- BaZnAlSi₂ (I4̄m2, no. 119): r2SCAN ρλ product along the least favorable axis 24.5 ×10⁻¹⁶ Ω m²
- MgNi₃Zn₄ (P4/mmm, no. 123): r2SCAN ρλ product along the least favorable axis 11.6 ×10⁻¹⁶ Ω m²
- BaLaRu₂Ge₂ (P4mm, no. 99): r2SCAN ρλ product along the least favorable axis 29.1 ×10⁻¹⁶ Ω m²
- Ba₃Au₄Sb₄ (C2/m, no. 12): r2SCAN+rVV10 ρλ product along the least favorable axis 94.6 ×10⁻¹⁶ Ω m²
- NbCr2Ni9 (P4/mmm): r2SCAN ρλ product along the least favorable axis 45.4 ×10⁻¹⁶ Ω m², current spin polarization 30 %
- NiPd (Cmcm, no. 63): r2SCAN ρλ product along the least favorable axis 11.2 ×10⁻¹⁶ Ω m², current spin polarization 46 %
- TiNbZnIn (Pmmm, no. 47): r2SCAN ρλ product along the least favorable axis 20.1 ×10⁻¹⁶ Ω m²
- NiPt₂ (P2₁/c, no. 14): r2SCAN ρλ product along the least favorable axis 11.9 ×10⁻¹⁶ Ω m², current spin polarization 41 %
- scandium monosilicide (Cmcm, no. 63): r2SCAN ρλ product along the least favorable axis 26.6 ×10⁻¹⁶ Ω m²
- Ca₂RhZn₃ (P6₃/mmc, no. 194): r2SCAN ρλ product along the least favorable axis 16.7 ×10⁻¹⁶ Ω m²
- MnCoB (Pnma, no. 62): r2SCAN ρλ product along the least favorable axis 17.5 ×10⁻¹⁶ Ω m², current spin polarization 49 %
- Ti₂NiPtAl₂ (P6̄m2, no. 187): r2SCAN ρλ product along the least favorable axis 22.8 ×10⁻¹⁶ Ω m²
- Ti₁₀Sn₃Bi₃ (P6̄2m, no. 189): r2SCAN ρλ product along the least favorable axis 52.1 ×10⁻¹⁶ Ω m², current spin polarization -3 %
- LiIrSn₄ (I4/mcm, no. 140): r2SCAN ρλ product along the least favorable axis 70.5 ×10⁻¹⁶ Ω m²
- NiPdGa (P4/nmm, no. 129): r2SCAN ρλ product along the least favorable axis 10.7 ×10⁻¹⁶ Ω m²
- Ag₃Au₄Zn₂ (C2/m, no. 12): r2SCAN ρλ product along the least favorable axis 12.6 ×10⁻¹⁶ Ω m²